Co₂GaAs (space group P2₁, no. 4)
functional: SevenNet-l3i5 (machine-learned potential)
remark: without LO-TO splitting
ω_max(Γ): 302 cm-1